TiP-type HfAs was studied in r²SCAN, where its shear modulus of elasticity equals 72 GPa and its Young's modulus (Y) equals 184 GPa.
Within HSE06, PbGa$_2$I$_6$ (space group R3, #146) is found to have an average volume per atom of 48.9 Å³ per atom.
BiMnS2Cl (space group Pnma) was studied in r²SCAN, where its bulk modulus K equals 41 GPa.
InGeO$_2$ (space group R3m, #160) was studied in r²SCAN, where its net spin moment equals 0.00 μ_B/atom.